Computed values

1. TiRuNiAl in P4mm: WC density of states within about 0.2 eV of the Fermi level 0.384 states/eV per atom, mean Fermi velocity 3.597 10⁵ m/s